Calculated properties

Compound & Space group & Case & Method & Remark & Thermoelectric power at 900 K and a carrier density of 1e+18 cm⁻³ [uV/K] & Thermoelectric power at 900 K and a carrier density of 1e+19 cm⁻³ [uV/K] & Thermoelectric power at 900 K and a carrier density of 1e+20 cm⁻³ [uV/K] & Thermoelectric power at 900 K and a carrier density of 1e+21 cm⁻³ [uV/K] \\
\hline
Ba2Ti4O9F2 & C2/m & holes & r2SCAN+SOC & The holes are so heavy that they may hop rather than move in bands, which the calculation assumes & 848 & 649 & 450 & 250 \\